Calculated properties

| compound | symmetry | system | theory | result |
|---|---|---|---|---|
| ZrRu3C | Pm-3m | - | LAK | formation energy per atom -0.40 eV atom⁻¹ |
| Sc4CSe3 | Cmmm | - | DFT (r2SCAN) | formation energy per atom -1.64 eV atom⁻¹ |
| PbZn3Se3Te | P3m1 | - | BEEF-vdW | electron effective mass 0.84 m_0 |
| ZrTaRu2 | P4/mmm | - | optB86b-vdW | formation energy per atom -0.47 eV atom⁻¹ |
| In3N2P | I-4m2 | - | DFT (r2SCAN) | wavenumber of the lowest-lying optical phonon at the Brillouin zone centre (negative if imaginary) 74.57 cm^-1 |
| ordered Y2In0.5Al0.5 | P-6m2 | lattice parameters set to Sc4InAl values | r2SCAN+SOC | DOS within ~0.2 eV of EF 1.179 states/eV per atom |
| NiSi | P4/nmm | lattice parameters set to PdSi values | SCAN | DOS within ~0.2 eV of EF 0.369 states/eV per atom; Fermi velocity averaged over the Fermi surface 5.263 10⁵ m/s |
| Ba2RhTaO6 | Fm-3m | - | DFT-PBEsol | formation energy per atom -2.56 eV atom⁻¹ |